First-principles data

Calculations on a C atom (bonded to 2 H and 2 C; 2.7 Å above the adsorbate-free surface's top heavy atom) of intact adsorbed BuSH on clean cubic TaN(100) in a distorted geometry (0.65 nm⁻² coverage) with r²SCAN ΔSCF on r²SCAN+rVV10 geometries (remark: not checked against measurements; the thin slab distorts; the surface is metastable, as it has a lower form; the slab is probably too thin, so it may be 0.4 eV off; the hole is probably overscreened in this small cell) yield a core-level C 1s binding-energy shift (relative to C bonded to 2 H and 2 C in gaseous BuSH, 1.52 and 1.53 Å from its heavy neighbours, after adding the adsorbate-free surface's work function) of -1.24 eV and a final-state (screening) part of the C 1s shift (relative to C bonded to 2 H and 2 C in gaseous BuSH, 1.52 and 1.53 Å from its heavy neighbours, after adding the adsorbate-free surface's work function) of -2.38 eV.
With transition-state theory on r²SCAN+rVV10, we obtain for one triplet O2 molecule in amorphous MgAl2O4 (at one cell's bottleneck, centred 1.05 Å from the nearest atom of the undisturbed glass, closest contact O to Al 2.02 Å) (remark: not checked against measurements; a learned potential made the glass; bonds of the glass change; the search can miss sites where the gas takes an electron or reacts; for the intact gas, which may also react with the glass; what the saddle joins is unconfirmed; the gas is partly an ion, which semilocal DFT favours; some of the gas's spin passes to the glass; another electronic state may be lower; a lower path may be missing; the top is approximate, as no saddle converged; uncertain by an order of magnitude or more; a real film may be far more permeable) a base-10 logarithm of the gas permeability of that cell in mol/(m·s·Pa) at 25 °C in the dilute limit of -74.4, a base-10 logarithm of the gas permeability of that cell in mol/(m·s·Pa) at 200 °C in the dilute limit of -52.8 and a base-10 logarithm of the gas permeability of that cell in mol/(m·s·Pa) at 400 °C in the dilute limit of -41.8.
Calculations on an M-phase (P21/c) Hf0.5Zr0.5O2 (111) film with 5 layers of metal ions and vacuum on both sides (Hf and Zr on alternating planes, each surface covered with 3 HCl per 49 Å² cell) with r²SCAN on r²SCAN+rVV10 geometries (remark: not checked against measurements) yield a surface energy per unit area (mean of both faces, relative to the crystal and free HCl at 0 K) of 0.03 J/m2 and a relative energy (references: bulk monoclinic P21/c and free HCl, 0 K) of 7.5 meV per cation.
With binary-encounter-Bethe (BEB) theory on Hartree-Fock orbitals with an ωB97M-V threshold, we obtain for gaseous YEt2(NH2) (name: amidodiethylyttrium) (remark: not checked against measurements) a maximum total electron ionization cross section σ_max of 18.9 Å² and an electron energy at the ionization cross section maximum of 72 eV.
With LAK ΔSCF on r²SCAN geometries, we obtain for an In atom (neighbours O at 2.04, 2.05, 2.14 and 2.31 Å; nearest metal Ga at 3.09 Å; 2.71 Å from the defect) at an O vacancy (charge +2; the missing O was bonded to 2 In and 1 Ga; nearest metals Ga at 2.1 Å, In at 2.5 Å, In at 2.7 Å, In at 3.1 Å and In at 3.2 Å) in amorphous indium-gallium oxide (3:1 In:Ga) (remark: not checked against measurements; a learned potential made the glass; without the cell's charged background, about 0.2 eV higher per unit of positive charge) a ΔEB(In 3d) with respect to the pristine-film In average of 0.75 eV.
With transition-state theory on HSE06-D3(BJ)//r²SCAN+rVV10, we obtain for the ligand transfer F* + SOCl2 → Cl* + SOFCl, which hands Cl to a top Al atom (originally bonded to 4 F and 2 O) on AlOF in the amorphous phase (1.39 nm² slab cell) (remark: r2SCAN+rVV10 missed its lab check on barriers; a higher saddle may lie on the way; a lower path may exist; one site of one small amorphous model; the barrier may be largely the molecule's release from another site; the starting site has a lower form) a common logarithm of the reaction frequency per free site in s⁻¹ at 150 °C, gas supplied at 1 Torr of -8.0, a common logarithm of the reaction frequency per free site in s⁻¹ at 250 °C, gas supplied at 1 Torr of -6.5, a common logarithm of the reaction frequency per free site in s⁻¹ at 350 °C, gas supplied at 1 Torr of -5.4, a log10 of the rate constant (s⁻¹) from the adsorbed state at 150 °C of -6.6, a log10 of the rate constant (s⁻¹) from the adsorbed state at 250 °C of -2.9 and a log10 of the rate constant (s⁻¹) from the adsorbed state at 350 °C of -0.5.
With G0W0@ωB97X-D3(BJ)//ωB97X-D3(BJ), we obtain for gaseous Mo(CO)5(N2) (name: pentacarbonyl(dinitrogen)molybdenum) (remark: not checked against measurements) an EB of occupied level 7 (numbered from the HOMO, degenerate levels grouped) of 15.8 eV, an EB of occupied level 8 (numbered from the HOMO, degenerate levels grouped) of 16.1 eV, an EB of occupied level 9 (numbered from the HOMO, degenerate levels grouped) of 16.3 eV, an EB of occupied level 10 (numbered from the HOMO, degenerate levels grouped) of 17.0 eV, an EB of occupied level 11 (numbered from the HOMO, degenerate levels grouped) of 18.4 eV and an EB of occupied level 12 (numbered from the HOMO, degenerate levels grouped) of 18.9 eV.
With r²SCAN+rVV10, we obtain for the reaction In-O + HCl → In-Cl + H-O of one molecule with one In-O bond in glassy InGaZnO4 (one 2.09 Å In–O bond picked for a low transition state and a low product, attacked In bonded to 5 O, leaving O bonded to 1 Zn and 2 In at 93° and 132° to the bond) (remark: a learned potential made the glass; the molecule falls apart with no barrier) a calculated Γ-point band gap of the product supercell of 1.48 eV.
With HSE06 + transition-state theory with r²SCAN prefactors, we obtain for vacant O site in amorphous In–Ga oxide (In:Ga = 1:2) (S4 (180-atom structural model)) (remark: a learned potential made the glass; not checked against measurements; corrected for the glass's own relaxation) an activation energy of the defect's diffusivity at charge +2, 100 to 400 °C of 1.45 eV and an Arrhenius pre-exponential of the diffusivity as log10(D0 in cm²/s), q = +2, T = 100–400 °C of -0.7.
Calculations on the reaction Ti(CH3CH(CH3)O)4* → Ti(CH3CH(CH3)O)3(CH3C(CH3)O)* + H* on Si-terminated C54-TiSi2(111) precovered with 3.3 N(CH3)2 per nm² (slab cell with a surface area of 1.82 nm²) with optB88-vdW//rev-vdW-DF2 (remark: the same calculation in rev-vdW-DF2 missed its lab check on clean surfaces' barriers; it binds differently on the clean surface) yield a change in apparent activation energy relative to the clean surface, both measured from the gas phase of 1.49 eV.
Calculations on AlN(0001) with 75% of the surface Al atoms terminated by NH2 and 25% by NH3, after adsorption of 2.0 HCl/nm² (1.00 nm² slab cell) with r²SCAN+rVV10 (remark: a rebuilt layer, which a real surface needn't reach; the polar slab has an unscreened field) yield a valence band maximum of the slab's upper half relative to vacuum of -5.74 eV and a lowest unoccupied eigenvalue of the upper half of the slab, aligned to the vacuum level of -1.32 eV.
Calculations on the band of the C-C stretch of CH bonded to two C and Hf (mixed with the bend of CH bonded to two C and Hf; the 2nd highest in wavenumber of 3 such; 6 modes per cell) at the reacting site after the step O-H* + Hf(MeCp)2Me(OMe) → O-Hf(MeCp)2Me* + MeOH on alpha-cristobalite SiO2 (101) surface carrying 4.9 × 10¹⁴ single silanols/cm² (1.6 nm² per periodic cell) with rev-vdW-DF2 (remark: such values missed their lab check in r2SCAN+rVV10; the product may have lower forms) yield an ω_harm (intensity-weighted mean) of 1386 cm^-1.
Calculations on cyclo[CH(SiI3)CHCHCHCH] adsorbed on Si-terminated ZrSi2(021) (axes c < a < b) with rev-vdW-DF2 yield a change in zero-point energy upon adsorption of -0.01 eV, a total net Bader charge summed over the adsorbate atoms of -1.18 e, a work function shift on adsorption at 1 adsorbate per 0.92 nm² of -0.52 eV and a top harmonic vibrational frequency of the adsorbed species of 3016 cm^-1.
With r²SCAN+rVV10, we obtain for one HF molecule in borosilicate glass with four B to 15 Si (modelled as Si30B8O72) (at one cell's lowest site, centred 2.64 Å from the nearest atom of the undisturbed glass, closest contact H to O 1.69 Å) (remark: not checked against measurements; the glass is a bond-switching model) an insertion energy (from the gas phase, negative when bound) of -0.56 eV and a ZPE correction to the solution energy of 0.07 eV.
Calculations on an O atom (bonded to 3 Ga; 3.17 Å from the defect) at interstitial H (charge -1; as a hydroxyl; nearest metals Ga at 2.4 Å, Zn at 2.4 Å, Zn at 2.5 Å, Ga at 3.0 Å and Ga at 3.4 Å) in amorphous Ga-Zn oxide (Ga:Zn = 2:1) with HSE06 on r²SCAN geometries (remark: such values missed their lab check; a learned potential made the glass; metals trap two of the electrons; includes a lasting rearrangement of the glass) yield a NQCC C_Q for ¹⁷O of 5.28 MHz.
With HSE06 on r²SCAN+rVV10 geometries, we obtain for zinc blende ZnO with Ge on 4.17% of the cation sites and compensating vacancies on 4.17% of the cation sites (stress-free, one quasi-random Zn44Ge2O48 cell) (remark: not checked against measurements) an energy relative to the wurtzite phase of 25.9 meV per formula unit.
With r²SCAN molecular dynamics, we obtain for the recoil ejection of HfCl from the surface of amorphous HfO2 with 2 Cl substituted for each O at 2.5 per nm², from the bare surface (Hf at z_top − 3.63 Å (z_top = highest atom), HfCl kicked as one unit along the outward normal with its shared ligands, bonded to the surface via 3 Hf-O, 3 Hf-Cl and 1 Cl-Hf, A = 1.19 nm², T = 0 K, 19.79 eV recoil, single trajectory, fragment = kicked atoms + ligands that went with them − any that came off) (remark: may be off, as the trajectory didn't conserve energy well; a learned potential made the glass) a magnetic moment within the departing fragment's atomic spheres at 130.42 fs of 0.00 Bohr magnetons, a magnetic moment within the departing fragment's atomic spheres at 163.42 fs of 0.00 Bohr magnetons, a magnetic moment within the departing fragment's atomic spheres at 211.41 fs of 0.00 Bohr magnetons, a magnetic moment within the departing fragment's atomic spheres at 256.41 fs of 0.00 Bohr magnetons, a magnetic moment within the departing fragment's atomic spheres at 315.03 fs of 0.00 Bohr magnetons and a magnetic moment within the departing fragment's atomic spheres at 361.02 fs of 0.00 Bohr magnetons.
With rev-vdW-DF2, we obtain for the reaction CH3CH2OH* → CH3CH2O* + H* on Mo(110) precovered with 10.7 O per nm² (1.12 nm² cell) (remark: this method missed its lab check on clean surfaces' barriers; the layer has a lower arrangement that the search missed) a forward barrier Ea,fwd, referenced to the adsorbed reactant of 0.67 eV and a change in apparent activation energy relative to the clean surface, both measured from the gas phase of 0.20 eV.
With HSE06-D3(BJ) on r²SCAN+rVV10 geometries, we obtain for an isolated O2 molecule on free-standing graphene with a di-vacancy rimmed by 4 substitutional N atoms (at the bottom of the physisorption potential well) (remark: the molecule can also react with the sheet) a net spin magnetisation of 2 Bohr magnetons.
Calculations on Pca2₁ Hf0.5Zr0.5O2 with 6.25% Sc on cation sites and 3.12% H on anion sites (fully relaxed at zero stress, one Hf15Zr15Sc2O62H2 special quasirandom structure, uniform switching path that exchanges the polar and spacer layers) with PBEsol (remark: not checked against measurements; another path to the same state is lower) yield a polarization switching barrier of 106.8 meV per formula unit.
With PBEsol on r²SCAN+rVV10 geometries, we obtain for an isolated slab with 8 metal-atom layers built from bulk ferroelectric Pca21 ZrO2 in the (011) orientation (polar axis ∥ c, H2O adsorbed on both sides (3 per side per 38 Å² cell), the positive side losing 1 H⁺ per cell to the negative side) (remark: not checked against measurements; some molecules are loosely bound and turn easily; sensitive to the arrangement of H) a vacuum level difference between the polar faces (positive minus negative) of -0.74 eV.
With r²SCAN, we obtain for Ru impurity at the Σ9 (221)[1-10] symmetric tilt grain boundary in face-centered cubic Ir (Ir substitutional site, 1.7 Å off the boundary plane, 1 solute/0.89 nm²) (remark: this method missed its lab check) a dopant or impurity segregation energy, bulk Ir substitutional site as zero (negative if trapped) of 0.11 eV.
With r²SCAN with spin–orbit coupling, we obtain for WPt2 (space group Immm) (remark: not checked against measurements) an a-axis Drude plasma energy squared of 63.1 eV², a squared Drude plasma frequency (ħω_p)² along b of 23.7 eV² and a ħ²ω_p² (Drude, E ∥ c) of 12.0 eV².
With r²SCAN-D4/SMD//B3LYP-D4, we obtain for HF2⁻-mediated Si–O bond scission in the SiO2 model cluster Si(OH)2F-OSi(OH)3 in water (with 4 extra explicit water molecules and 1 M etchant, via an associative route) (remark: this method missed its lab check) a G_rel of the reactant complex (RC) at 25 °C, with the infinitely separated reactants set to zero of -22.3 kJ mol⁻¹, a ΔG at 25 °C from the separated reactants to the first transition state (Si–F bond formation with hydrogen transfer) of 6.7 kJ mol⁻¹, a G(adduct intermediate) − G(separated reactants) at 25 °C of -7.7 kJ mol⁻¹ and a G(product complex) − G(separated reactants) at 25 °C of -22.1 kJ mol⁻¹.